Crystal; Space group; Method; Mean interband contribution to Im ε between 800 and 2500 nm; Mean absorption cross section per unit volume of a small sphere in water at wavelengths from 700 to 1350 nm [μm² per μm³]; Mean absorption cross section per unit volume of a small sphere in water at wavelengths from 400 to 700 nm [μm² per μm³]
PtGaGe; F-43m, no. 216; DFT-r2SCAN; 18.6; 5.6; 17.7
Ba2Nb5O9; P4/mmm; DFT-r2SCAN; 10.1; 9.6; 19.5